Simulation summary

Compound; Symmetry; Method; Formation energy [eV per atom]; lab value
Tl2Te; Fm-3m; PBEsol; -0.16; Tl2Te (C2/c): formation enthalpy = -92 kJ/mol (298 K)
stannite SnHgCu2Te4; -; HSEsol; -0.25; -